Formula; Space group; Theory; Result
RhCo; P4/mmm; PBEsol+DMFT; "max. long-lived d moment (PM state) 1.022 Bohr magnetons; highest instantaneous on-site magnetic moment of the d electrons 1.759 Bohr magnetons; mass enhancement m*/m 2.293"
monoclinic Cr2NbSe2S4; Cm; OFR2; "mean density of states in a window of roughly ±0.4 eV centred on EF 0.451 states/eV per atom; spin polarization around the Fermi energy 56.69 %; highest spin magnetic moment among all atomic sites 2.692 Bohr magnetons"